Simulation summary

| crystal | symmetry | theory | configurational energy relative to the ordered Pmma structure containing 25% unlike pairs [meV/atom] |
|---|---|---|---|
| In4SbBi3 | I4mm, No. 107 | PBE+D3(BJ) | 1.052 |